Task: estimate the DFT (PBEsol) result for CuSrSeF in #129 (-1% [110] uniaxial strain) (remark: without LO-TO splitting).
Answer: highest-frequency Γ mode without LO–TO splitting 308 1/cm

Q: What does DFT (PBEsol) give for HgPbMg2Te4 in #156 (remark: without LO-TO splitting)?
A: The highest-frequency Γ mode without LO–TO splitting is 248 1/cm.

Task: estimate the r2SCAN meta-GGA result for SnZnAuRu in #216 (remark: doubtful: differences from other cells or methods may come from unequal k-meshes, smearings or other settings; without LO-TO splitting).
Answer: highest-frequency Γ mode without LO–TO splitting 163 1/cm

Q: What does r2SCAN meta-GGA give for L12 Pt3Ti in #221 (+1% [111] uniaxial strain) (remark: without LO-TO splitting)?
A: The highest-frequency Γ mode without LO–TO splitting is 174 1/cm.

Q: What does DFT (PBEsol) give for chalcopyrite BeGeP2 (remark: without LO-TO splitting)?
A: The highest-frequency Γ mode without LO–TO splitting is 619 1/cm.

Task: estimate the r2SCAN meta-GGA result for wurtzite-stannite CdCu2SiSe4 (remark: without LO-TO splitting).
Answer: highest-frequency Γ mode without LO–TO splitting 412 1/cm

Task: estimate the r2SCAN meta-GGA result for PbSn2Ca3Te6 in #12 (remark: without LO-TO splitting).
Answer: highest-frequency Γ mode without LO–TO splitting 162 1/cm

Task: estimate the r2SCAN meta-GGA result for SrAgSCl in P4/nmm (remark: without LO-TO splitting).
Answer: highest-frequency Γ mode without LO–TO splitting 272 1/cm

Task: estimate the r2SCAN meta-GGA result for In4GeS3 in #139 (+1% [100] uniaxial strain) (remark: without LO-TO splitting).
Answer: highest-frequency Γ mode without LO–TO splitting 214 1/cm

Q: What does DFT (PBEsol) give for HgZn2SSe2 in Cm (remark: without LO-TO splitting)?
A: The highest-frequency Γ mode without LO–TO splitting is 299 1/cm.

Task: estimate the r2SCAN meta-GGA result for Ca8SnGeP2 in I4/mmm (at 2 GPa) (remark: without LO-TO splitting).
Answer: highest-frequency Γ mode without LO–TO splitting 239 1/cm

Task: estimate the DFT (PBEsol) result for PbMg2SiSb4 in #82 (remark: without LO-TO splitting).
Answer: highest-frequency Γ mode without LO–TO splitting 326 1/cm